A Zn atom (bonded to 5 O; 2.83 Å from the defect) at an O vacancy holding two H (charge +2; as one H on metal and a hydroxyl; the missing O was bonded to 1 Ga and 3 Zn; nearest metals Ga at 1.7 Å, Zn at 2.1 Å, Zn at 2.1 Å, Zn at 2.3 Å and Zn at 3.4 Å) in amorphous gallium-zinc oxide (1:5 Ga:Zn) was studied in r²SCAN (remark: not checked against measurements; a learned potential made the glass; without the cell's charged background, about 0.2 eV higher per unit of positive charge; with the core hole its sign may differ), where its initial-state Zn 1s binding-energy shift (relative to its element's mean in the defect-free film) equals 0.14 eV and its initial-state Zn 1s binding-energy shift (relative to the same atom without the defect) equals 0.09 eV.